Simulation summary

r²SCAN predicts that intermetallic LaPtCu [P6_3/mmc] has a volume of 21.5 Å³ per atom.

r²SCAN gives intermetallic La2Y [P-3m1] a volume of 36.9 Å³ per atom.

r²SCAN gives intermetallic YScRh2 [P4/mmm] a volume of 18.2 Å³ per atom.

r²SCAN gives Na3ZrV2S6 [C2/m] a volume of 18.9 Å³ per atom.

r²SCAN gives intermetallic YCuZn [P-6m2] a volume of 19.2 Å³ per atom.

r²SCAN gives BiPdO3 [P21/m] a volume of 12.9 Å³ per atom.

r²SCAN predicts that CsCl-type DyCd has a volume of 25.7 Å³ per atom.

r²SCAN gives intermetallic SrPd2AlSn [P4/nmm] a volume of 21.7 Å³ per atom.